Simulation summary

Task: estimate the r2SCAN+rVV10 result for the band of the Si-H stretch of SiH3 bonded to O (the lower in wavenumber of 2 such; one mode per cell) at the reacting site after the step O-H* + SiH3(NiPr2) → O-SiH3* + HNiPr2 on amorphous SiO$_{2}$ surface with 4.1 OH groups per nm² (cell covering 1.5 square nanometres) (remark: not checked against measurements; one small patch, and a learned potential made the glass; the product may have lower forms).
Answer: infrared band strength per cell for out-of-plane polarisation 6.2 km/mol

Task: estimate the r2SCAN+rVV10 result for the band of the As-H stretch of AsH2 bonded to Si (one mode per cell) at the reacting site after the step AsH3(g) → AsH2* + H* (at two bonded surface atoms (bare Si and bare Si)) on otherwise H-covered Si(110) (1.3 nm² cell) (remark: not checked against measurements; this method's intensities are noisy on Si and Ge, and weak ones by twofold or more; the product may have lower forms).
Answer: infrared band strength per cell for out-of-plane polarisation 0.0 km/mol